DFT results

Ag5Ir2La4 (P2/m) was studied in DFT-r2SCAN, where its La 5d electron count per atom (filled states) equals 2.2, its occupied La 5d band center relative to the Fermi level equals -2.43 eV, its La 4f electron count per atom (filled states) equals 0.2, its occupied La 4f band center relative to the Fermi level equals -2.20 eV, its Ir 5d electron count per atom (filled states) equals 8.0 and its occupied Ir 5d band center relative to the Fermi level equals -2.51 eV.

Within r2SCAN+rVV10, Cs3O3Ru (Cmcm) is found to have a Cs 5p electron count per atom (filled states) of 5.9, an occupied Cs 5p band center relative to the valence band maximum of -9.74 eV, a Ru 4d electron count per atom (filled states) of 6.4, an occupied Ru 4d band center relative to the valence band maximum of -3.21 eV, an O 2p electron count per atom (filled states) of 5.0 and an occupied O 2p band center relative to the valence band maximum of -4.28 eV.

Within r2SCAN+rVV10, AgCl5Cs2 (I4mm) is found to have a Cs 5p electron count per atom (filled states) of 6.0, an occupied Cs 5p band center relative to the valence band maximum of -6.55 eV, an Ag 4d electron count per atom (filled states) of 9.3, an occupied Ag 4d band center relative to the valence band maximum of -4.27 eV, a Cl 3p electron count per atom (filled states) of 5.5 and an occupied Cl 3p band center relative to the valence band maximum of -1.83 eV.

Cu2Au2Bi (P4/mbm) was studied in DFT-r2SCAN, where its Cu 3d electron count per atom (filled states) equals 9.8, its occupied Cu 3d band center relative to the Fermi level equals -2.63 eV, its Au 5d electron count per atom (filled states) equals 9.7, its occupied Au 5d band center relative to the Fermi level equals -4.70 eV, its Bi 6s electron count per atom (filled states) equals 1.9 and its occupied Bi 6s band center relative to the Fermi level equals -10.97 eV.

Within DFT-r2SCAN, CaHfO3 (R-3) is found to have a Hf 5d electron count per atom (filled states) of 1.7, an occupied Hf 5d band center relative to the valence band maximum of -2.47 eV, an O 2p electron count per atom (filled states) of 5.1 and an occupied O 2p band center relative to the valence band maximum of -1.46 eV.

Within DFT-r2SCAN, CuZnZr (Immm) is found to have a Zr 4d electron count per atom (filled states) of 3.5, an occupied Zr 4d band center relative to the Fermi level of -2.10 eV, a Cu 3d electron count per atom (filled states) of 9.7, an occupied Cu 3d band center relative to the Fermi level of -3.32 eV, a Zn 3d electron count per atom (filled states) of 9.9 and an occupied Zn 3d band center relative to the Fermi level of -7.46 eV.

Within DFT-r2SCAN, GaMn2Ni9 (P4/mmm) is found to have a Ga 4p electron count per atom (filled states) of 2.6 and an occupied Ga 4p band center relative to the Fermi level of -4.34 eV.

AlBr5Cs2Hg (I4mm) was studied in r2SCAN+rVV10, where its Cs 5p electron count per atom (filled states) equals 6.0, its occupied Cs 5p band center relative to the valence band maximum equals -6.92 eV, its Hg 5d electron count per atom (filled states) equals 10, its occupied Hg 5d band center relative to the valence band maximum equals -4.44 eV, its Al 3p electron count per atom (filled states) equals 1.6 and its Br 4p electron count per atom (filled states) equals 5.5.

AgAuHf4 (P4/mmm) was studied in DFT-r2SCAN, where its Hf 5d electron count per atom (filled states) equals 3.1, its occupied Hf 5d band center relative to the Fermi level equals -1.83 eV, its Ag 4d electron count per atom (filled states) equals 9.7, its occupied Ag 4d band center relative to the Fermi level equals -5.44 eV, its Au 5d electron count per atom (filled states) equals 9.5 and its occupied Au 5d band center relative to the Fermi level equals -5.39 eV.

LiCu3Br4 (I-42m) was studied in DFT-r2SCAN, where its Cu 3d electron count per atom (filled states) equals 9.9, its occupied Cu 3d band center relative to the valence band maximum equals -1.08 eV, its Br 4p electron count per atom (filled states) equals 5.6 and its occupied Br 4p band center relative to the valence band maximum equals -4.47 eV.

Within r2SCAN+rVV10, MgNa2Se6Sn2 (C2/m) is found to have a Sn 5s electron count per atom (filled states) of 1.2, an occupied Sn 5s band center relative to the valence band maximum of -7.37 eV, a Sn 5p electron count per atom (filled states) of 2.1, a Se 4p electron count per atom (filled states) of 4.8 and an occupied Se 4p band center relative to the valence band maximum of -1.75 eV.

Within DFT-r2SCAN, Cr3FeZr2 (Amm2) is found to have a Zr 4d electron count per atom (filled states) of 3.1, an occupied Zr 4d band center relative to the Fermi level of -1.79 eV, a Cr 3d electron count per atom (filled states) of 5.0, an occupied Cr 3d band center relative to the Fermi level of -1.94 eV, a Fe 3d electron count per atom (filled states) of 6.7 and an occupied Fe 3d band center relative to the Fermi level of -2.53 eV.

Within DFT-r2SCAN, AsCaMn2N (Cmcm) is found to have a Mn 3d electron count per atom (filled states) of 5.6, an occupied Mn 3d band center relative to the valence band maximum of -2.94 eV, an As 4s electron count per atom (filled states) of 1.7, an occupied As 4s band center relative to the valence band maximum of -11.81 eV, an As 4p electron count per atom (filled states) of 4.4 and an occupied As 4p band center relative to the valence band maximum of -3.76 eV.

Within r2SCAN+rVV10, Ba2MnSe5Zr (Cmc21) is found to have a Ba 5p electron count per atom (filled states) of 6.0, an occupied Ba 5p band center relative to the valence band maximum of -12.44 eV, a Mn 3d electron count per atom (filled states) of 5.3, an occupied Mn 3d band center relative to the valence band maximum of -2.39 eV, a Zr 4d electron count per atom (filled states) of 2.6 and a Se 4p electron count per atom (filled states) of 5.0.

Within r2SCAN+rVV10, BaGaSb (P3m1) is found to have a Ba 5p electron count per atom (filled states) of 5.9, an occupied Ba 5p band center relative to the valence band maximum of -13.87 eV, a Ga 4s electron count per atom (filled states) of 1.5, an occupied Ga 4s band center relative to the valence band maximum of -5.74 eV, a Ga 4p electron count per atom (filled states) of 2.3 and a Sb 5s electron count per atom (filled states) of 1.6.

Within DFT-r2SCAN, Al3Co4Si (P4/mmm) is found to have a Co 3d electron count per atom (filled states) of 8.1, an occupied Co 3d band center relative to the Fermi level of -2.15 eV, an Al 3p electron count per atom (filled states) of 2.3, an occupied Al 3p band center relative to the Fermi level of -4.58 eV, a Si 3p electron count per atom (filled states) of 2.9 and an occupied Si 3p band center relative to the Fermi level of -5.44 eV.